First-principles data

* SiO2 on Si(001), Si dangling bond (backed by three Si, a model of the Pb1 centre) near the interface, 0.6 Å into the Si from interface 2, total charge 0, reaction: Si-H + H2S → Si-SH + H2: HISS (remark: one path at one site in one model; not checked against measurements) TS energy vs. isolated neutral passivated site + H2S(g) 2.81 eV, product-state energy referenced to the isolated neutral passivated defect and gaseous H2S 0.70 eV